Task: estimate the DFT-PBEsol result for TiNb<sub>2</sub>Ga [P4/mmm, #123].
Answer: frequency of the lowest Γ-point optical mode (negative values denote imaginary frequencies) 152.8 cm-1

Q: What does HISS give for TaMnFeSn [F-43m, #216]?
A: The CBM effective mass is 0.32 m_e.

Q: What does DFT (r2SCAN) give for La<sub>2</sub>Ag<sub>5</sub>PtAl<sub>4</sub> [Cmmm, #65]?
A: The calculated bandgap energy is 0.0 eV.

Q: What does DFT-PBEsol give for BaLaS<sub>2</sub>F [P4/nmm, #129] (remark: without LO-TO splitting)?
A: The highest optical phonon frequency at Γ is 365 cm-1.

Q: What does PET-MAD-S 1.6 (machine-learned potential) give for Rb<sub>2</sub>CaF<sub>4</sub> [I4/mmm, #139] (remark: without LO-TO splitting)?
A: The highest optical phonon frequency at Γ is 441 cm-1.

Task: estimate the DFT (r2SCAN) result for InNiBi [F-43m] (on the lattice of InNiSb).
Answer: magnetization M 0.0 μB per atom

Task: estimate the DFT-PBEsol result for Mn4Fe3Ni [P4/mmm].
Answer: DOS within ~0.2 eV of E<sub>F</sub> 1.132 states/eV per atom, spin polarisation near the Fermi level 52.21 %, VRH shear modulus G 90.09 GPa, Young's modulus E in the Hill approximation 238.2 GPa, stiffness matrix element C11 286.7 GPa and stiffness matrix element C12 210.3 GPa

Q: What does DFT-PBEsol give for TaAsO<sub>5</sub> [P4/nmm, #129]?
A: The formation energy from the elements is -2.1 eV per atom.